| Formula | Symmetry | Case | Method | Remark | Highest-frequency Γ mode without LO–TO splitting [cm⁻¹] |
|---|---|---|---|---|---|
| HfZrSi (hafnium zirconium silicide) | P4/nmm | on the lattice of HfTiSi | PBEsol | without LO-TO splitting | 406 |